- Si0.5Ge0.5(100)-(2×1), with one Cl on each dimer atom versus amorphous SiO2 with 4.1 OH per nm², initial uptake of BCl3 with no inhibitor, precursor partial pressure 10 Pa: transition-state theory on rev-vdW-DF2//r²SCAN+rVV10 (no better than guessing on published processes) (remark: this method missed its lab check on sticking probabilities; first steps on ideal surfaces, not a film's selectivity; one patch of a glass that a learned potential made; the limits are for a further step that takes 1 s or no time; the slab has a lower form; this approach missed its lab check on selectivity) lower limit of [log10 R_uptake(Cl-terminated SiGe) − log10 R_uptake(SiO2)] at 400 °C -22.9, lower limit of [log10 R_uptake(Cl-terminated SiGe) − log10 R_uptake(SiO2)] at 500 °C -21.6, lower limit of [log10 R_uptake(Cl-terminated SiGe) − log10 R_uptake(SiO2)] at 600 °C -20.6, log10 uptake rate ratio (Cl-terminated SiGe over SiO2, 400 °C, upper bound) -14.3, log10 uptake rate ratio (Cl-terminated SiGe over SiO2, 500 °C, upper bound) -12.4, log10 uptake rate ratio (Cl-terminated SiGe over SiO2, 600 °C, upper bound) -10.9